formula  space group  theory  remark  bulk modulus K [GPa]
trigonal MgZn5Se4Te2  P3m1, No. 156  DFT-PBEsol  -  55
orthorhombic ordered VW0.5Mo0.5Si2  Pmm2, No. 25  DFT-PBEsol  -  197
cubic ordered Ba0.25Ca0.75Te  Pm-3m, No. 221  MACE-MPA-0 (machine-learned potential)  -  35
tetragonal Ti2N2O  I4/mmm, No. 139  DFT-PBEsol  -  179
anti-CdCl2-type Y2C  -  DFT-PBEsol  -  62
hexagonal CaCdOS  P63mc, No. 186  MACE-MPA-0+D3(BJ) (machine-learned potential)  -  72
tetragonal Rb2AuCl (rubidium gold chloride)  P4/mmm, No. 123  DFT-PBEsol  -  18
Na2ScInI6  R3  DFT-PBEsol  -  15
tetragonal ordered SrMnSn0.25Ge0.75  I4mm, No. 107  DFT-r2SCAN  not the ground state; doubtful  43
monoclinic Pb3CdTe4 (lead cadmium telluride)  C2/m, No. 12  DFT-PBEsol  -  47
Y2CuGa  Fm-3m  DFT-PBEsol  -  75
tetragonal SnSi6C  P-42m, No. 111  MACE-MPA-0 (machine-learned potential)  -  74